Computed values

With r2SCAN, we obtain for an In atom (with a share of the trapped electrons; neighbours O at 2.15, 2.17 and 2.18 Å; nearest metal Zn at 2.67 Å; 4.34 Å from the defect) at interstitial H (charge -1; as a hydroxyl; nearest metals In at 2.6 Å, In at 2.7 Å, In at 2.7 Å, Zn at 2.8 Å and Ga at 2.9 Å) in amorphous In-Ga-Zn oxide (In:Ga:Zn = 5:1:6) (remark: a learned potential made the glass; metals trap two of the electrons, and in HSE06 such forms are almost never as stable as charge +1; includes a lasting rearrangement of the glass) a s-electron gain inside the atomic sphere vs. the same atom with no defect of 0.18.
With r2SCAN, we obtain for an In atom (with a share of the trapped electrons; neighbours O at 2.11, 2.25 and 2.32 Å; nearest metal Ga at 3.12 Å; 3.23 Å from the defect) at interstitial H (charge -1; as a hydroxyl; nearest metals Ga at 2.3 Å, Ga at 2.4 Å, Ga at 3.0 Å, Ga at 3.0 Å and Ga at 3.1 Å) in low-density non-crystalline InGaZnO$_4$ (mass density 5.53 g/cm³) (remark: a learned potential made the glass; metals trap two of the electrons, and in HSE06 such forms are almost never as stable as charge +1; includes a lasting rearrangement of the glass) a s-electron gain inside the atomic sphere vs. the same atom with no defect of 0.21.
Calculations on an In atom (with a share of the trapped electrons; neighbours O at 2.14, 2.18, 2.23 and 2.35 Å; nearest metal Ga at 2.70 Å; 3.79 Å from the defect) at an O vacancy holding one H (charge -1; as H on metal; the missing O was bonded to 1 In and 2 Ga; nearest metals Ga at 1.8 Å, In at 2.0 Å, Ga at 2.7 Å, Ga at 3.0 Å and Ga at 3.5 Å) in amorphous In-Ga oxide (In:Ga = 3:1) with r2SCAN (remark: a learned potential made the glass; it may ionize in a larger cell; metals trap two of the electrons, and in HSE06 such forms are almost never as stable as charge +1) yield a s-electron gain inside the atomic sphere vs. the same atom with no defect of 0.16.
With r2SCAN, we obtain for a Ga atom (with a share of the trapped electrons; neighbours O at 1.87, 1.88 and 1.90 Å; nearest metal Ga at 2.57 Å; 1.66 Å from the defect) at an O vacancy (charge 0; the missing O was bonded to 3 Ga; nearest metals Ga at 1.4 Å, Ga at 1.7 Å, Ga at 1.9 Å, Zn at 3.5 Å and Zn at 3.5 Å) in amorphous phase of In-Ga-Zn-O with 1:3:2 cation stoichiometry (remark: a learned potential made the glass) a s-electron gain inside the atomic sphere vs. the same atom with no defect of 0.08.
Calculations on an In atom (with a share of the trapped electrons; neighbours O at 2.09, 2.12 and 2.24 Å; nearest metal In at 2.98 Å; 1.62 Å from the defect) at an O vacancy (charge 0; the missing O was bonded to 2 In, 1 Ga and 1 Zn; nearest metals In at 1.6 Å, In at 2.0 Å, Zn at 2.5 Å, Ga at 2.8 Å and Zn at 3.6 Å) in amorphous In-Ga-Zn oxide (In:Ga:Zn = 5:1:3) with r2SCAN (remark: a learned potential made the glass) yield a s-electron gain inside the atomic sphere vs. the same atom with no defect of 0.15.
With r2SCAN, we obtain for an In atom (with a share of the trapped electrons; neighbours O at 2.10, 2.30 and 2.33 Å; nearest metal Zn at 2.58 Å; 3.13 Å from the defect) at interstitial H (charge -1; as a hydroxyl; nearest metals Zn at 2.3 Å, Zn at 2.4 Å, Zn at 2.5 Å, In at 2.8 Å and Zn at 3.0 Å) in a-InZnO (In:Zn = 1:2) (remark: a learned potential made the glass; metals trap two of the electrons, and in HSE06 such forms are almost never as stable as charge +1) a s-electron gain inside the atomic sphere vs. the same atom with no defect of 0.18.
With r2SCAN, we obtain for a Ga atom (with a share of the trapped electrons; neighbours O at 1.88, 1.89 and 1.92 Å; nearest metal Ga at 2.59 Å; 1.58 Å from the defect) at an O vacancy (charge 0; the missing O was bonded to 2 Ga and 2 Zn; nearest metals Ga at 1.4 Å, Ga at 1.6 Å, Zn at 2.1 Å, Zn at 2.6 Å and Ga at 3.4 Å) in a-GaZnO (Ga:Zn = 2:1) (remark: a learned potential made the glass) a s-electron gain inside the atomic sphere vs. the same atom with no defect of 0.08.
Calculations on an In atom (with a share of the trapped electrons; neighbours O at 2.10, 2.11, 2.13 and 2.54 Å; nearest metal In at 2.98 Å; 1.7 Å from the defect) at an O vacancy (charge 0; the missing O was bonded to 4 In; nearest metals In at 1.7 Å, In at 1.9 Å, In at 2.4 Å, In at 2.7 Å and In at 3.6 Å) in amorphous phase of In-Ga-Zn-O with 2:1:1 cation stoichiometry with r2SCAN (remark: a learned potential made the glass) yield a s-electron gain inside the atomic sphere vs. the same atom with no defect of 0.10.
Calculations on an In atom (with a share of the trapped electrons; neighbours O at 2.19, 2.20, 2.23 and 2.24 Å; nearest metal In at 2.99 Å; 1.92 Å from the defect) at an O vacancy holding one H (charge -1; as H on metal; the missing O was bonded to 3 In; nearest metals In at 1.8 Å, In at 1.9 Å, In at 2.1 Å, Ga at 3.5 Å and In at 3.7 Å) in amorphous In-Ga-Zn oxide (In:Ga:Zn = 3:1:1) with r2SCAN (remark: a learned potential made the glass; it may ionize in a larger cell; metals trap two of the electrons, and in HSE06 such forms are almost never as stable as charge +1) yield a s-electron gain inside the atomic sphere vs. the same atom with no defect of 0.17.
With r2SCAN, we obtain for an In atom (with a share of the trapped electrons; neighbours O at 2.14, 2.19, 2.41 and 2.44 Å; nearest metal Ga at 2.98 Å; 1.62 Å from the defect) at an O vacancy (charge 0; the missing O was bonded to 1 In and 2 Ga; nearest metals In at 1.6 Å, Ga at 1.7 Å, Ga at 2.9 Å, In at 3.1 Å and Zn at 3.4 Å) in amorphous phase of In-Ga-Zn-O with 1:2:1 cation stoichiometry (remark: a learned potential made the glass; includes a lasting rearrangement of the glass) a s-electron gain inside the atomic sphere vs. the same atom with no defect of 0.16.
Calculations on an In atom (with a share of the trapped electrons; neighbours O at 2.09, 2.10 and 2.13 Å; nearest metal Zn at 2.59 Å; 1.66 Å from the defect) at an O vacancy (charge 0; the missing O was bonded to 1 In and 2 Zn; nearest metals In at 1.7 Å, Zn at 1.7 Å, Zn at 2.6 Å, In at 3.5 Å and In at 3.6 Å) in a-InZnO (In:Zn = 5:1) with r2SCAN (remark: a learned potential made the glass) yield a s-electron gain inside the atomic sphere vs. the same atom with no defect of 0.16.
Calculations on a Ga atom (with a share of the trapped electrons; neighbours O at 1.84, 1.86 and 1.89 Å; nearest metal Ga at 2.74 Å; 1.43 Å from the defect) at an O vacancy (charge 0; the missing O was bonded to 2 Ga and 2 Zn; nearest metals Ga at 1.4 Å, Ga at 1.6 Å, Zn at 2.1 Å, Zn at 2.5 Å and Zn at 3.3 Å) in amorphous In-Ga-Zn oxide (In:Ga:Zn = 1:3:6) with r2SCAN (remark: a learned potential made the glass) yield a s-electron gain inside the atomic sphere vs. the same atom with no defect of 0.05.
Calculations on a Zn atom (with a share of the trapped electrons; neighbours O at 1.92, 1.99 and 2.13 Å; nearest metal Zn at 2.39 Å; 1.83 Å from the defect) at an O vacancy holding one H (charge -1; as H on metal; the missing O was bonded to 1 In and 3 Zn; nearest metals Zn at 1.5 Å, Zn at 1.7 Å, Zn at 1.8 Å, Zn at 2.6 Å and Zn at 2.9 Å) in a-InZnO (In:Zn = 1:3) with r2SCAN (remark: a learned potential made the glass; metals trap two of the electrons, and in HSE06 such forms are almost never as stable as charge +1) yield a s-electron gain inside the atomic sphere vs. the same atom with no defect of 0.05.
Calculations on an In atom (with a share of the trapped electrons; neighbours O at 2.16, 2.17, 2.23 and 2.27 Å; nearest metal Ga at 2.75 Å; 1.75 Å from the defect) at an O vacancy (charge 0; the missing O was bonded to 2 In, 1 Ga and 1 Zn; nearest metals Ga at 1.6 Å, In at 1.7 Å, Zn at 2.1 Å, In at 2.5 Å and In at 3.5 Å) in amorphous phase of In-Ga-Zn-O with 2:3:1 cation stoichiometry with r2SCAN (remark: a learned potential made the glass) yield a s-electron gain inside the atomic sphere vs. the same atom with no defect of 0.11.
Calculations on a Ga atom (with a share of the trapped electrons; neighbours O at 1.88, 1.98 and 2.04 Å; nearest metal Ga at 2.63 Å; 1.52 Å from the defect) at an O vacancy (charge 0; the missing O was bonded to 3 Ga; nearest metals Ga at 1.5 Å, Ga at 1.6 Å, Ga at 2.5 Å, Ga at 3.3 Å and Ga at 3.3 Å) in am-Ga$_2$O$_3$ with r2SCAN (remark: a learned potential made the glass) yield a s-electron gain inside the atomic sphere vs. the same atom with no defect of 0.13.
With r2SCAN, we obtain for an In atom (with a share of the trapped electrons; neighbours O at 2.12, 2.12, 2.14 and 2.20 Å; nearest metal In at 3.04 Å; 2.75 Å from the defect) at interstitial H (charge -1; as a hydroxyl; nearest metals In at 2.6 Å, In at 2.7 Å, In at 2.8 Å, In at 2.9 Å and In at 2.9 Å) in am-In$_2$O$_3$ (remark: a learned potential made the glass; it may ionize in a larger cell; metals trap two of the electrons, and in HSE06 such forms are almost never as stable as charge +1; includes a lasting rearrangement of the glass) a s-electron gain inside the atomic sphere vs. the same atom with no defect of 0.09.
With r2SCAN, we obtain for an In atom (with a share of the trapped electrons; neighbours O at 2.14, 2.14, 2.39 and 2.46 Å; nearest metal Zn at 2.60 Å; 1.85 Å from the defect) at an O vacancy holding one H (charge -1; as H on metal; the missing O was bonded to 2 In and 2 Zn; nearest metals Zn at 1.6 Å, In at 1.9 Å, Zn at 2.3 Å, In at 2.8 Å and Zn at 3.5 Å) in amorphous phase of In-Ga-Zn-O with 1:1:2 cation stoichiometry (remark: a learned potential made the glass; metals trap two of the electrons, and in HSE06 such forms are almost never as stable as charge +1) a s-electron gain inside the atomic sphere vs. the same atom with no defect of 0.21.
With r2SCAN, we obtain for an In atom (with a share of the trapped electrons; neighbours O at 2.10, 2.17, 2.20, 2.22 and 2.28 Å; nearest metal In at 2.94 Å; 3.91 Å from the defect) at interstitial H (charge -1; as a hydroxyl; nearest metals In at 2.6 Å, Zn at 2.7 Å, In at 2.7 Å, In at 2.7 Å and Zn at 2.8 Å) in a-InZnO (In:Zn = 2:1) (remark: a learned potential made the glass; it may ionize in a larger cell; metals trap two of the electrons, and in HSE06 such forms are almost never as stable as charge +1) a s-electron gain inside the atomic sphere vs. the same atom with no defect of 0.06.
With r2SCAN, we obtain for an In atom (with a share of the trapped electrons; neighbours O at 2.10, 2.12, 2.32 and 2.40 Å; nearest metal In at 2.77 Å; 2.47 Å from the defect) at interstitial H (charge -1; as a hydroxyl; nearest metals In at 2.5 Å, In at 2.7 Å, Ga at 2.8 Å, In at 2.8 Å and In at 2.9 Å) in amorphous phase of In-Ga-Zn-O with 2:2:1 cation stoichiometry (remark: a learned potential made the glass; metals trap two of the electrons, and in HSE06 such forms are almost never as stable as charge +1) a s-electron gain inside the atomic sphere vs. the same atom with no defect of 0.12.
Calculations on an In atom (with a share of the trapped electrons; neighbours O at 2.06, 2.07, 2.17, 2.26 and 2.27 Å; nearest metal In at 3.02 Å; 4.7 Å from the defect) at an O vacancy holding one H (charge -1; as H on metal; the missing O was bonded to 2 In, 1 Ga and 1 Zn; nearest metals Zn at 1.9 Å, Ga at 2.0 Å, In at 2.1 Å, In at 2.4 Å and Ga at 3.4 Å) in amorphous phase of In-Ga-Zn-O with 3:1:2 cation stoichiometry with r2SCAN (remark: a learned potential made the glass; it may ionize in a larger cell; metals trap two of the electrons, and in HSE06 such forms are almost never as stable as charge +1) yield a s-electron gain inside the atomic sphere vs. the same atom with no defect of 0.05.
Calculations on an In atom (with a share of the trapped electrons; neighbours O at 2.08, 2.18, 2.20 and 2.32 Å; nearest metal Zn at 3.10 Å; 3.29 Å from the defect) at an O vacancy holding one H (charge -1; as H on metal; the missing O was bonded to 4 Zn; nearest metals Zn at 1.9 Å, Zn at 2.1 Å, Zn at 2.1 Å, Zn at 2.8 Å and Zn at 3.0 Å) in amorphous In-Ga-Zn oxide (In:Ga:Zn = 1:1:4) with r2SCAN (remark: a learned potential made the glass; it may ionize in a larger cell; metals trap two of the electrons, and in HSE06 such forms are almost never as stable as charge +1) yield a s-electron gain inside the atomic sphere vs. the same atom with no defect of 0.05.